DFT results

Ca2InSe4Y (space group Cmmm) by r2SCAN+rVV10 => magnetic moment 0.00 μB/atom
Ni2PdBe2 (space group I4/mmm) by r2SCAN => formation energy -0.37 eV/atom
MgSO3·5H2O (space group P1), no spin by r2SCAN+rVV10 => volume 8.0 Å³/atom
LiTaOS (space group R-3m) by r2SCAN => formation energy -1.87 eV/atom